compound & system & method & remark & TS enthalpy at 298 K relative to separated reactants (singlet pathway, step 1 of 2) [kJ mol⁻¹] \\
\hline
gas-phase ligand exchange Ir(acac)(CO)2 + Al(CH3)2Cl → IrCl(CO)2 + Al(acac)(CH3)2 & acac: acetylacetonate & ωB97M-V//ωB97X-D3(BJ) & not checked against measurements & -52.6 \\